Simulation summary

V2CoPd (P4/mmm) | r2SCAN meta-GGA | density of states within about 0.2 eV of the Fermi energy 1.008 states/eV per atom | average band velocity magnitude at E_F 3.423 10⁵ m/s
cubic AlCa3O (Pm-3m, No. 221), substitutional Fe on the Al site (Fe_Al), x_Fe = 12.5% | GAM | density of states within about 0.4 eV of the Fermi energy 0.544 states/eV per atom | largest single-site spin moment (m_max) 3.097 Bohr magnetons
orthorhombic Ag2CaSe4Te (Imma, No. 74) | PET-OMAD-S (machine-learned potential) (remark: without LO-TO splitting) | highest-frequency Γ mode without LO–TO splitting 218 cm-1
delafossite CoO2Pd, substitutional Sn on the Co site (Sn_Co), substitution level 1/7 | DFT (PBEsol) | density of states within about 0.4 eV of the Fermi energy 0.352 states/eV per atom
orthorhombic BrI2Na3 (Immm, No. 71), (0 1 0)-oriented surface, 9.4 Å slab | r2SCAN meta-GGA | EA 1.71 eV
trigonal ordered W0.25Mo0.75Se0.75Te1.25 (P3m1, No. 156) | rev-vdW-DF2 | lattice parameter a 3.448 Å | c lattice constant 27.36 Å
hexagonal CHf2Pb (P63/mmc, No. 194), (11-20)-oriented surface, 6.7 Å slab | DFT (PBEsol) | surface energy γ 2.14 J/m²
AuAg5 (P4/mmm), (110) surface, 8.1 Å film | DFT (PBEsol) (remark: doubtful) | density of states within about 0.2 eV of the Fermi energy 0.305 states/eV per atom
rhombohedral F6TiZn (R-3, No. 148), substitutional Mg on the Zn site (Mg_Zn), substitution level 1/4 | HSE06 hybrid DFT | calculated widest DOS gap near the Fermi level E_F 6.808 eV | calculated electronic gap between occupied and empty levels 6.808 eV
trigonal Cd3Hg3S5Te (P3m1, No. 156), neutral Cd self-interstitial (Cd_i), supercell of 36 atoms | r2SCAN meta-GGA | calculated electronic gap between occupied and empty levels 0.170 eV
tetragonal MoNTi (I41md, No. 109), (1 1 0)-oriented surface, 4.4 Å slab | r2SCAN+rVV10 (remark: doubtful: it includes the strain energy of another functional's geometry) | surface energy γ 3.15 J/m²
monoclinic Au8SnZn2 (C2/m, No. 12), (1 0 0)-oriented surface, 21.2 Å slab | vdW-DF2 | calculated energy band gap 0.00 eV
orthorhombic BeS2Se2Zn3 (Cmm2, No. 35), neutral missing S atom (v_S), supercell of 32 atoms | r2SCAN meta-GGA | average outward breathing displacement of the defect's nearest neighbours -0.197 Å | maximum change in position of a host atom 0.614 Å
monoclinic GaNbO4 (C2/m, No. 12) | HSE06 hybrid DFT | calculated widest DOS gap near the Fermi level E_F 5.214 eV | calculated electronic gap between occupied and empty levels 5.214 eV
AlCCr2 MAX phase, substitutional Ir on the Al site (Ir_Al), substitution level 1/8 | PBEsol+DMFT | largest persistent d-electron local moment in the paramagnet 0.405 Bohr magnetons | largest instantaneous d-electron local moment 1.965 Bohr magnetons
Zr2TiO6 (P42/mnm), (001) surface, 14.1 Å film | DFT-LDA | EA 2.39 eV